First-principles data

According to DFT-PBEsol, tetragonal potassium sodium lithium selenide (K2NaLiSe2) (P-4m2) has an energy of formation of -1.1 eV/atom.
According to DFT-r2SCAN, rhombohedral niobium boride (Nb2B) (R3m) has an energy of formation of -0.3 eV/atom.
At the DFT-r2SCAN level, Ca2MgIn3Zn4 (C222) shows an energy of formation of -0.3 eV/atom.
According to DFT-PBEsol, rhombohedral cadmium zinc selenide (Cd3Zn4Se7) (R3m) has an energy of formation of -0.6 eV/atom.